First-principles data

1. VRhSb (No. 216), point defect v_Rh (q = 0), 24-atom cell: optPBE-vdW density of states within about 0.4 eV of the Fermi level 0.780 states/eV per atom, spin polarisation near the Fermi level 66.18 %, net spin moment of the cell 8.999 μB, largest spin moment on one atom 2.008 μB
2. Ta2Mo4BC3 (Amm2): DFT-PBEsol density of states within about 0.4 eV of the Fermi level 0.535 states/eV per atom, shear modulus (Hill average) 84.62 GPa, Young's modulus (Hill average) 232.6 GPa, highest zone-centre vibration of the computed cell 584.0 cm⁻¹, Poisson's ratio (Hill average) 0.374, longitudinal speed of sound in a polycrystal 6.018 km/s
3. Ca₃AuIn₃Si₂ (No. 189): optB86b-vdW density of states within about 0.4 eV of the Fermi level 0.242 states/eV per atom
4. Mo₃B₂ (No. 127), point defect Ge_Mo (6-fold site), 16.7% Ge: r2SCAN-L density of states within about 0.4 eV of the Fermi level 0.493 states/eV per atom
5. ScHfN (No. 156), point defect V_Sc (q = 0), 27-atom cell: DFT-HSE06 density of states within about 0.4 eV of the Fermi level 0.505 states/eV per atom
6. PbTe2 (I4/mcm), Br substituting for Te, 1 in 16: DFT-PBEsol density of states within about 0.4 eV of the Fermi level 0.241 states/eV per atom
7. Ti₈C₅ (No. 166), point defect Cl_C (site 2 of 3), 5% Cl: MVS density of states within about 0.4 eV of the Fermi level 0.438 states/eV per atom
8. Ti5Pt4Pd (P4/mmm): BEEF-vdW density of states within about 0.4 eV of the Fermi level 1.069 states/eV per atom
9. SnSi₃C₂Ge₂ (No. 42), point defect Siᵢ (q = 0), 32-atom cell: EV93 (remark: doubtful: the cells may differ in a second way, such as a distortion that only some of them made, so their differences needn't come from the stated change) density of states within about 0.4 eV of the Fermi level 0.194 states/eV per atom
10. delta-Al₃Ni₂: DFT (LDA) density of states within about 0.4 eV of the Fermi level 0.295 states/eV per atom
11. LaSnSe (P4/nmm), neutral La vacancy, 24-atom cell: DFT-HSE06 density of states within about 0.4 eV of the Fermi level 0.395 states/eV per atom
12. ZnCdGePbAs₄ (No. 5): DFT-HSE06 density of states within about 0.4 eV of the Fermi level 0.090 states/eV per atom
13. YNiAl₅ (No. 123), point defect Hf_Y, 1 in 4: TM density of states within about 0.4 eV of the Fermi level 0.332 states/eV per atom
14. Fe₄Co₂SnSi (No. 115), point defect Ge_Sn, 25% Ge: DFT (LDA) density of states within about 0.4 eV of the Fermi level 0.841 states/eV per atom, spin polarisation near the Fermi level -20.56 %, net spin moment of the cell 39.52 μB, largest spin moment on one atom 2.594 μB
15. CuPS (No. 62), point defect Cuᵢ (q = 0), 24-atom cell: DFT (LDA) density of states within about 0.4 eV of the Fermi level 0.108 states/eV per atom
16. Ag6SbAsO8 (P23): DFT-PBEsol density of states within about 0.4 eV of the Fermi level 0.372 states/eV per atom, highest zone-centre vibration of the computed cell 702.0 cm⁻¹
17. BaCrNiAs2 (I-4m2), neutral Cr vacancy, 25-atom cell: DFT-r2SCAN (remark: doubtful) density of states within about 0.4 eV of the Fermi level 0.444 states/eV per atom, spin polarisation near the Fermi level 36.71 %, net spin moment of the cell 4.354 μB, largest spin moment on one atom 2.525 μB
18. Sc₃Ni₇P₄ (No. 12), point defect Cu_Ni (site 2 of 4), 1 in 14: DFT (LDA) density of states within about 0.4 eV of the Fermi level 0.579 states/eV per atom
19. YSi₃ (No. 139), point defect Bi_Y (12-fold site), 1 in 8: DFT-PBEsol density of states within about 0.4 eV of the Fermi level 0.392 states/eV per atom
20. Au₂Cu₃ (No. 166), point defect V_Cu (q = 0), 35-atom cell: DFT-HSE06 density of states within about 0.4 eV of the Fermi level 0.234 states/eV per atom
21. Ni3CuAl4 (Pmmm), Co substituting for Cu, 1 in 4: r2SCAN+SOC density of states within about 0.4 eV of the Fermi level 0.381 states/eV per atom
22. BaPdSn (No. 198): DFT-PBEsol density of states within about 0.4 eV of the Fermi level 0.376 states/eV per atom
23. L12 VPt₃: SOGGA density of states within about 0.4 eV of the Fermi level 1.035 states/eV per atom, spin polarisation near the Fermi level 68.03 %, largest spin moment on one atom 1.419 μB [experimental value: VPt3 (phase not stated): ordered moment 1 μB (for V, 1.7 K, atomically ordered)]
24. CoPt₉Sn₂ (No. 123): DFT-r2SCAN (remark: not the ground state) density of states within about 0.4 eV of the Fermi level 0.570 states/eV per atom, spin polarisation near the Fermi level -10.93 %, largest spin moment on one atom 2.465 μB